Crystal  Symmetry  Case  Functional  Remark  Result
monoclinic HfO$_2$  #14  Sn-for-Hf substitution complexed with a Ta-for-Hf substitution, overall spin moment 1 μB when the defect charge is 0, 0 μB when it is -1  DFT-r2SCAN  one charge is never the lowest (negative U); the host also self-traps holes; such energies were too low in their lab check  vertical emission energy if radiative (hole capture at charge -1) 2.33 eV; vertical photoionization energy (hole release from charge 0) 4.41 eV
Si  -  substitutional Zn complexed with the C interstitial, total magnetic moment 0 μB for q = 0 and 1 μB for q = -1, metastable configuration at q = 0  DFT-HSE06  the same atoms are lower as another defect; such energies were too low in their lab check  vertical emission energy if radiative (electron capture at charge 0) 0.51 eV; vertical photoionization energy (electron release from charge -1) 0.65 eV; vertical emission energy if radiative (hole capture at charge -1) 0.49 eV; vertical photoionization energy (hole release from charge 0) 0.63 eV
monoclinic ZrO$_2$  -  C-for-O substitution, O site, CN = 4 (Zr), d$_{avg}$ = 2.21 Å, M = 1 μB (q = +1), 0 μB (q = 0), metastable at q = +1  DFT-HSE06  one charge is never the lowest (negative U); such energies were too low in their lab check  vertical emission energy if radiative (electron capture at charge +1) 1.26 eV; vertical photoionization energy (electron release from charge 0) 3.60 eV
InGaZnO$_4$  #10  Hf-for-In substitution complexed with a vacancy on the Ga sublattice, cation-ordered structure, In site coordinated by 6 O, average distance 2.19 Å, total magnetic moment 1 μB for q = -1 and 0 μB for q = -2  HISS  such values missed their lab check  vertical emission energy if radiative (electron capture at charge -1) 0.54 eV; vertical photoionization energy (electron release from charge -2) 3.33 eV; vertical emission energy if radiative (hole capture at charge -2) 0.71 eV; vertical photoionization energy (hole release from charge -1) 3.50 eV
β-Ga2O3  C2/m  P on O's site, on the O site with 3 Ga neighbours at a mean 1.87 Å, net spin 1 μB at charge +2 and 0 μB at charge +1, in a metastable form at charge +2  DFT-HSE06  one charge is never the lowest (negative U); the host also self-traps holes; such energies were too low in their lab check  vertical emission energy if radiative (hole capture at charge +1) 0.09 eV; vertical photoionization energy (hole release from charge +2) 2.24 eV
α-Al$_2$O$_3$  #167  Co-for-Al substitution, total magnetic moment 2 μB for q = 0 and 3 μB for q = -1, metastable configuration at q = 0  DFT-r2SCAN  a lower electronic state was found; such energies were too low in their lab check  vertical emission energy if radiative (electron capture at charge 0) 3.58 eV; vertical photoionization energy (electron release from charge -1) 6.02 eV; vertical emission energy if radiative (hole capture at charge -1) 1.13 eV; vertical photoionization energy (hole release from charge 0) 3.57 eV
diamond-cubic Ge  Fd-3m  In on Ge's site next to In on Ge's site, net spin 0 μB at charge 0 and 1 μB at charge -1  HISS  the pair isn't bound at some charges; such values missed their lab check  vertical emission energy if radiative (electron capture at charge 0) 0.47 eV; vertical photoionization energy (electron release from charge -1) 0.84 eV; vertical emission energy if radiative (hole capture at charge -1) 0.22 eV; vertical photoionization energy (hole release from charge 0) 0.59 eV
ordered Hf$_{0.5}$Zr$_{0.5}$O$_2$  #7  Y-for-Zr substitution complexed with the H interstitial, total magnetic moment 1 μB for q = +1 and 0 μB for q = 0, metastable configuration at q = 0  DFT-r2SCAN  the same atoms are lower as another defect; one charge would lose its carrier to a band; such energies were too low in their lab check  vertical emission energy if radiative (electron capture at charge +1) 3.57 eV